[PET-OMat-S (machine-learned potential)] monoclinic Ge1 Pt3 Si2 in Cm: lowest optical-branch frequency at the BZ center (negative for an imaginary mode) = 61.59 cm-1
[MACE-MPA-0 (machine-learned potential)] tetragonal Ag1 Au1 Zr4 in P4/mmm: lowest optical-branch frequency at the BZ center (negative for an imaginary mode) = 62.70 cm-1
[r2SCAN+D3(BJ)-ATM] cubic Mg3 Te4 Zn1 in P-43m, under biaxial strain of +4.5% in the (111) plane: lowest optical-branch frequency at the BZ center (negative for an imaginary mode) = 61.30 cm-1, mean high-frequency relative permittivity = 5.622, direction-averaged n(0) = 2.371
[r2SCAN] orthorhombic Ge1 Hf1 Mo1 in Pnma: lowest optical-branch frequency at the BZ center (negative for an imaginary mode) = 85.34 cm-1
[HSE06] tetragonal B1 In3 N2 P2 in P-4m2: lowest optical-branch frequency at the BZ center (negative for an imaginary mode) = 76.15 cm-1
[HISS] tetragonal Nb1 O6 Pb2 Ti1 in P4/mmm, +2% biaxial strain parallel to (001), zero out-of-plane strain: lowest optical-branch frequency at the BZ center (negative for an imaginary mode) = -75.53 cm-1
[SevenNet-l3i5 (machine-learned potential)] MgZnPbSnTe4 in P2/m: lowest optical-branch frequency at the BZ center (negative for an imaginary mode) = -48.25 cm-1
[PBEsol] Be2SnSiP4 in I-4, +3% biaxial strain in the (001) plane: lowest optical-branch frequency at the BZ center (negative for an imaginary mode) = 130.4 cm-1
[r2SCAN] rhombohedral B2 Ba1 O6 Pb1 in R-3, under biaxial strain of +1% in the (10-10) plane: lowest optical-branch frequency at the BZ center (negative for an imaginary mode) = 76.58 cm-1, mean high-frequency relative permittivity = 3.559, direction-averaged n(0) = 1.887
[PBEsol] In3GaP3As in Amm2: lowest optical-branch frequency at the BZ center (negative for an imaginary mode) = 50.82 cm-1
[PBEsol] tetragonal Ac1 Cu1 O1 Te1 in P4/nmm, +2% biaxial strain parallel to (001), zero out-of-plane strain: lowest optical-branch frequency at the BZ center (negative for an imaginary mode) = -30.67 cm-1
[PET-OMat-S (machine-learned potential)] rhombohedral Al3 As5 B2 in R3m: lowest optical-branch frequency at the BZ center (negative for an imaginary mode) = 53.03 cm-1